| Compound | Case | Theory | Remark | Oxygen-17 quadrupolar coupling C_Q [MHz] |
|---|---|---|---|---|
| glassy InGaZnO4 | O atom (bonded to 2 In, 1 Ga and 1 Zn; 3.07 Å from the defect) at interstitial H (charge -1; as a hydroxyl; nearest metals Zn at 2.6 Å, Zn at 2.7 Å, In at 2.7 Å, In at 2.9 Å and Zn at 3.4 Å) | LAK on r²SCAN geometries | such values missed their lab check; a learned potential made the glass; it may ionize in a larger cell; metals trap two of the electrons, and in HSE06 such forms are almost never as stable as charge +1 | 2.24 |